DFT results

| crystal | symmetry | functional | calculated minimum direct band gap [eV] |
|---|---|---|---|
| SrWO4 | P2/c | PBE0 | 5.657 |